Calculated properties

| Formula | System | Method | Remark | Quadrupole coupling C_Q of ¹⁷O [MHz] |
|---|---|---|---|---|
| a-InZnO (In:Zn = 1:3) | O atom (bonded to 3 In and 1 Zn; 3.75 Å from the defect) at an O vacancy (charge 0; the missing O was bonded to 1 In and 3 Zn; nearest metals Zn at 1.7 Å, In at 1.9 Å, Zn at 2.1 Å, Zn at 2.4 Å and Zn at 3.2 Å) | HSE06 on r2SCAN geometries | such values missed their lab check; a learned potential made the glass; it may ionize in a larger cell; the sign means little, as η is near 1 | -2.05 |
| InGaZnO4 quenched into the amorphous state at 3 K ps⁻¹ | O atom (bonded to 1 Ga and 3 Zn; 3.09 Å from the defect) at an O vacancy holding one H (charge +1; as H on metal; the missing O was bonded to 2 In, 1 Ga and 1 Zn; nearest metals Ga at 1.6 Å, Zn at 2.0 Å, In at 2.2 Å, In at 2.6 Å and Zn at 3.3 Å) | HSE06 on r2SCAN geometries | such values missed their lab check; a learned potential made the glass | 2.84 |